KBiSe2 (R3m), (11-20) surface, 8.4 Å film | DFT (r2SCAN) | γ_surf 0.32 J/m²
HfRuSb (F-43m), (110) surface, 8.8 Å film | HISS (remark: doubtful: it includes the strain energy of another functional's geometry) | γ_surf 1.58 J/m²
TiMo2GaC2 (P63/mmc), Cd substituting for Ga, 1 in 8 | DFT (r2SCAN) | cell parameter a 2.995 Å | c lattice constant 18.73 Å | avg. dopant–NN distance (12 neighbors) 2.919 Å | relative change in mean atomic volume 0.828 %
AuPd₄ (No. 71), (001) surface, 6.9 Å thin film | optPBE-vdW (remark: doubtful: it includes the strain energy of another functional's geometry) | γ_surf 1.76 J/m²
2H-CuO₂Y, (11-20) surface, 5.3 Å thin film | hybrid DFT (HSE06) | γ_surf 1.12 J/m²
Mo₄V (No. 12), (010) surface, 4.4 Å thin film | DFT (r2SCAN) | work function φ 4.50 eV
CoIr₂Ru, (100) surface slab, ~8 Å thick ({110} of the parent tetragonal lattice) | DFT (r2SCAN) (remark: doubtful) | work function φ 5.07 eV
Pb₅SrTe₆ (No. 162) | DFT (r2SCAN) | average volume per atom 35.9 Å³/atom